compound; symmetry; case; method; remark; result
BiPd3; Pmma; r2SCAN structure, axes c < b < a; r2SCAN+SOC + Boltzmann transport with a constant mean free path; not checked against measurements; "relative resistivity change in a transverse magnetic field (orbital effect, averaged over three axes, B times mean free path of 100 T nm) 2.7 %; relative resistivity change in a transverse magnetic field (orbital effect, averaged over three axes, B times mean free path of 1000 T nm) 57 %; three-axis-averaged longitudinal orbital magnetoresistance at Bλ = 100 T·nm 1.1 %; three-axis-averaged longitudinal orbital magnetoresistance at Bλ = 1000 T·nm 16 %"
4H-silicon carbide; -; Ir_Si, in its lowest form at each charge; DFT-HSE06; not checked against measurements; "(0/1-) level relative to the valence band maximum 2.36 eV; dε(0/-1)/dP, referenced to the VBM 6 meV/GPa; pressure coefficient of the depth of the (0/-1) charge transition level below the conduction band edge -3 meV/GPa"
t-zirconium dioxide; -; P_Zr; DFT-r2SCAN; -; "Bader charge of the P atom in charge state +1 3.85 e; Bader charge of the P atom in charge state -1 2.34 e"
Ga2O3 in the amorphous state; -; "O atom (bonded to 3 Ga; 3.53 Å from the defect) at an O vacancy (charge +2; the missing O was bonded to 3 Ga; nearest metals Ga at 2.1 Å, Ga at 2.4 Å, Ga at 3.0 Å, Ga at 3.2 Å and Ga at 3.5 Å)"; DFT-r2SCAN; "such values missed their lab check; a learned potential made the glass; the structure isn't a minimum in HSE06; includes a lasting rearrangement of the glass"; "C_Q (e²qQ/h) of ¹⁷O 6.80 MHz; electric field gradient asymmetry parameter 0.21"